Computed values

Task: estimate the r2SCAN+U shifted to the HSE06 gap result for MnMg₅O₆ (No. 12).
Answer: onset of direct absorption at 1 per μm 5.37 eV, calculated onset above band gap 1.12 eV, onset of direct absorption at 10 per μm 6.46 eV, direct absorption at 589 nm 0.00 per μm and efficiency of an ideal solar cell 0.5 μm thick by direct absorption 0.0 %